At the PBEsol level, ZrRu6P4 (P-6m2) shows a resistivity at 300 K of 53.2 μΩ cm.
According to PBEsol, Sc6AgAuIn4 (I4/mmm) has an elastic constant C33 of 98.41 GPa, an elastic constant C44 of 59.11 GPa, a Poisson's ratio (Hill average) of 0.312, a longitudinal speed of sound in a polycrystal of 4.330 km/s, a transverse speed of sound in a polycrystal of 2.262 km/s and an elastic Debye temperature of 273.8 K.
According to PBEsol, Na2SrPbCl6 (R3) (on the lattice of Na2SrPbBr6) has a lowest optical phonon at the zone centre (negative if imaginary) of 53.24 cm⁻¹, a mean electronic relative permittivity of 2.825, a long-wavelength refractive index (mean over directions) of 1.681 and a birefringence (extraordinary less ordinary index) of 0.003.
At the r²SCAN level, CsK2Rb2F5 (C2/m) shows a static dielectric constant of 6.7.
At the LDA level, Ca2CdO3 (Immm) shows a lowest optical phonon at the zone centre (negative if imaginary) of -194.5 cm⁻¹.
According to r²SCAN, W2NiAl3 (R-3m) (-3% uniaxial strain along [0001]) has a volume of 13.4 Å³/atom.
At the GW (G0W0@r2SCAN) level, Ca2AlGa3Te8 (Pm) shows a calculated band gap of 1.48 eV.
According to LDA, TaFe2Al (Fm-3m) (on the lattice of VFe2Al) has a magnetic moment of 0.00 μB/atom.
According to r²SCAN, TiIr2Al (Fm-3m) (on the lattice of TiCo2Al) has a density of states within about 0.2 eV of the Fermi level of 1.049 states/eV per atom and a mean Fermi velocity of 2.494 10⁵ m/s.
According to PET-OMAD-S (machine-learned potential), TaTi2N3 (Amm2) has a volume of 9.9 Å³/atom.
According to PBEsol, Sc2ZnGeN4 (I-4) has a bulk modulus of 159 GPa.
According to SevenNet-0 (machine-learned potential), Sr2CaAl (P4mm) (remark: doubtful: it relaxed to a cell whose proportions differ from the given one's by over 8%) has a lowest optical phonon at the zone centre (negative if imaginary) of 44.60 cm⁻¹.